Computed values

When an In atom (bonded to 5 O; 3.37 Å from the defect) at an O vacancy holding one H (charge +1; as H on metal; the missing O was bonded to 1 In and 2 Ga; nearest metals Ga at 1.8 Å, Ga at 1.8 Å, In at 2.2 Å, Zn at 3.4 Å and In at 3.4 Å) in InGaZnO₄ in a low-density amorphous state at 5.53 g/cm³ is calculated with LAK on r²SCAN geometries (remark: such values missed their lab check, which had only other elements; a learned potential made the glass), the indium-115 quadrupolar coupling C_Q is 283 MHz.